Computed values

MgCdZnO3 (#11), neutral oxygen interstitial (O_i), periodic cell with 24 atoms
functional: r2SCAN
displacement d_max of the most displaced host atom: 0.705 angstrom

Hf4TaS6Te4 (#164), neutral tellurium interstitial (Te_i), periodic cell with 45 atoms
functional: r²SCAN+D3(BJ)
displacement d_max of the most displaced host atom: 0.627 angstrom

Ga3AlGeO8 (Cm), neutral O vacancy (site 5 of 8), 26-atom cell
functional: PBEsol
displacement d_max of the most displaced host atom: 0.202 angstrom

AgSbBr4 (#10), neutral oxygen at an interstitial site (O_i), periodic cell with 24 atoms
functional: PBE+D3(BJ)
displacement d_max of the most displaced host atom: 1.351 angstrom